With HSE06 on r2SCAN+rVV10 geometries, we obtain for an anatase TiO2 supercell of 16 formula units with 1 Lu and 1 Ta substituting for Ti (most stable configuration found, stress-free, Pm symmetry) (remark: not checked against measurements; 4f levels left out) a calculated electronic band gap of 3.69 eV. Calculations on wurtzite-structure AlN with 6.25% anion-site occupancy by oxygen and 2.08% charge-compensating metal-site vacancies ((0001) film at -1% biaxial strain, Al47N45O3 cell, uniform polarization reversal through the layered hexagonal structure) with HSE06 on r2SCAN+rVV10 geometries yield a calculated electronic band gap (at the transition state) of 5.05 eV. With r2SCAN+rVV10, we obtain for B1-phase AlN with Be occupying 4.17% and Sn occupying 4.17% of cation sites (cell and ions relaxed to zero stress, single Al44Be2Sn2N48 SQS cell) (remark: the same calculation in HSE06 missed its lab check) a calculated electronic band gap (counting any defect levels) of 4.36 eV. Calculations on Zn/Ti co-substituted wurtzite AlN with cation-site fractions of 8.33% Zn and 8.33% Ti ((0001) epitaxial film, -3% biaxial strain, alloy modeled by one Al40Zn4Ti4N48 SQS, polarization reversal of 48 formula units along the lowest path found without constraints) with HSE06 on r2SCAN+rVV10 geometries yield a calculated electronic band gap (at the transition state) of 2.66 eV. Calculations on a bilayer of PtSSe (Se-Pt-S from the bottom) on PtS2 in AbC AcB stacking (sites lettered from the bottom, anions in capitals, strained to a common lattice) with r2SCAN+rVV10 (remark: not checked against measurements) yield a calculated electronic band gap of 1.24 eV. With HSE06 on r2SCAN+rVV10 geometries, we obtain for Al0.75Sc0.25N in the layered hexagonal phase constrained flat, with anion-site O at 6.25% and compensating cation vacancies at 2.08% of cation sites (lattice-matched in plane to wurtzite (0001), biaxially strained by -2%, one SQS supercell (Al35Sc12N45O3)) (remark: this method missed its lab check) a calculated electronic band gap (counting any defect levels) of 3.12 eV. With r²SCAN, we obtain for vacancy-compensated Be-doped Pca2₁ ZrO2, Be on 3.12% of cation sites and vacancies on 1.56% of O sites (lattice-matched to the polar phase's (111) plane under 0% biaxial strain, own minimum-energy orientation, cation disorder from a single Zr31BeO63 SQS) (remark: not checked against measurements) a calculated electronic band gap (counting any defect levels) of 4.07 eV. With HSE06 on r2SCAN+rVV10 geometries, we obtain for wurtzite AlN with Zr on 6.25% of the cation sites and compensating vacancies on 2.08% of the cation sites ((0001) film at +3% biaxial strain, one quasi-random Al44Zr3N48 cell, uniform polarization reversal through the layered hexagonal structure) a calculated electronic band gap (at the transition state) of 3.79 eV. With HSE06 on r2SCAN+rVV10 geometries, we obtain for an antiparallel bilayer of GaSe-type InS on ZrSe2 in AbC BaaB stacking (sites labeled bottom to top, uppercase for anions and lowercase for cations, strained to the same lattice parameter) (remark: not checked against measurements) a calculated electronic band gap of 1.30 eV. Calculations on yttrium and vanadium co-doped tetragonal-phase HfO2 (P42/nmc), at 6.25% and 6.25% of cation sites, respectively (cell and ions relaxed to zero stress, single Hf28Y2V2O64 SQS cell) with DFT-LDA (remark: not checked against measurements; the tetragonal cell is distorted, and is tetragonal only on average) yield a calculated electronic band gap (counting any defect levels) of 2.28 eV. Calculations on rock-salt AlN doped with 8.33 at.% Fe (cation basis) (cell and ions relaxed to zero stress, single Al44Fe4N48 SQS cell) with GGA-PBEsol (remark: the same calculation in HSE06 missed its lab check; a structure wasn't relaxed in its final electronic state; an electronic state is unsure) yield a calculated electronic band gap (counting any defect levels) of 0.04 eV. Calculations on wurtzite Al0.75Sc0.25N with substitutional Ca (2.08% of cations) and substitutional O (2.08% of anions) (cell and ions relaxed to zero stress, single Al35Sc12CaN47O SQS cell) with HSE06 on r2SCAN+rVV10 geometries (remark: this method missed its lab check) yield a calculated electronic band gap (counting any defect levels) of 4.56 eV. With HSE06 on r2SCAN+rVV10 geometries, we obtain for a bilayer of HfSSe (S-Hf-Se from the bottom) in AbC BaC stacking (anion positions in capital letters, lowest atomic plane first) (remark: not checked against measurements) a calculated electronic band gap of 1.46 eV. With PBEsol with spin-orbit coupling, we obtain for 1L-NbOI2 (NbOI2-type) (strain of +4% along the halogen-bridged axis, metal-oxygen chain lattice constant held, relaxed from polar initial positions) (remark: not checked against measurements; it has no polar well) a calculated electronic band gap of 0.52 eV. Calculations on Be/Ti co-substituted wurtzite GaN with cation-site fractions of 12.5% Be and 12.5% Ti (cell and ions relaxed to zero stress, single Ga36Be6Ti6N48 SQS cell) with HSE06 on r2SCAN+rVV10 geometries (remark: this method missed its lab check) yield a calculated electronic band gap (counting any defect levels) of 2.71 eV. With HSE06 on r2SCAN+rVV10 geometries, we obtain for polar orthorhombic (Pca21) HfO2 with Al on 12.5% of the cation sites and compensating vacancies on 3.12% of the O sites ((111) film at -2% biaxial strain, one quasi-random Hf28Al4O62 cell, uniform polarization reversal with the polar and spacer layers swapping roles) (remark: a more distorted form of the stress-free polar phase is lower) a calculated electronic band gap (at the transition state) of 5.68 eV. Calculations on rock salt AlN with Zn on 4.17% of the cation sites and O on 4.17% of the anion sites (stress-free, one quasi-random Al46Zn2N46O2 cell) with r²SCAN (remark: the same calculation in HSE06 missed its lab check) yield a calculated electronic band gap (counting any defect levels) of 5.32 eV. Calculations on Gd:HfO2 in the antipolar Pbca phase, 6.25 cation% Gd, with compensating V_O on 1.56% of O sites (lattice-matched to the polar phase's (001) plane under -1% biaxial strain, own minimum-energy orientation, cation disorder from a single Hf30Gd2O63 SQS) with r²SCAN (remark: not checked against measurements; 4f levels left out) yield a calculated electronic band gap (counting any defect levels) of 4.55 eV. With r²SCAN, we obtain for Zn,W co-doped antipolar orthorhombic Pbca ZrO2 with 6.25% Zn and 6.25% W on the cation sites (cell and ions relaxed to zero stress, single Zr28Zn2W2O64 SQS cell) (remark: not checked against measurements) a calculated electronic band gap (counting any defect levels) of 2.86 eV. With r²SCAN, we obtain for layered hexagonal (held flat) AlN with Y on 8.33% of the cation sites (clamped to the wurtzite phase's (0001) plane at +2% biaxial strain, one quasi-random Al44Y4N48 cell) (remark: the same calculation in HSE06 missed its lab check) a calculated electronic band gap (counting any defect levels) of 3.16 eV. Calculations on polar orthorhombic ZrO2 (S.G. 29, Pca21), 3.12% O site vacancies, uncompensated (in-plane lattice fixed to that of the (001)-oriented polar phase under 0% biaxial strain, own lowest-energy orientation, Zr32O62 supercell) with DFT-LDA (remark: not checked against measurements) yield a calculated electronic band gap (counting any defect levels) of 1.24 eV. With r2SCAN+rVV10, we obtain for Zn/W co-doped orthorhombic Pbcn Hf0.5Zr0.5O2 with 3.12% Zn and 3.12% W on the cation sites (cell and ions relaxed to zero stress, single Hf15Zr15ZnWO64 SQS cell) (remark: not checked against measurements) a calculated electronic band gap (counting any defect levels) of 3.18 eV. Calculations on a bilayer of PtSSe (S-Pt-Se from the bottom) on PtSSe (Se-Pt-S from the bottom) in AcB AcB stacking (anion positions in capital letters, lowest atomic plane first) with HSE06 on r2SCAN+rVV10 geometries (remark: not checked against measurements) yield a calculated electronic band gap of 1.20 eV. With HSE06 on r2SCAN+rVV10 geometries, we obtain for TiO2 in the rutile structure with Ti partially replaced by In and Sb (1 and 1, respectively, in 16 formula units) (stress-free P1 structure, lowest-energy arrangement identified) (remark: not checked against measurements; the rutile cell can't hold a distortion that may lower it) a calculated electronic band gap of 3.41 eV.